First-principles data

## Ba2Pt [R-3m]
r²SCAN+rVV10 results
mean on site force constant (Ba): 48 N/m
mean on site force constant (Pt): 54 N/m

## gahnite (ZnAl$_2$O$_4$)
r²SCAN results
highest polar longitudinal frequency: 830 cm-1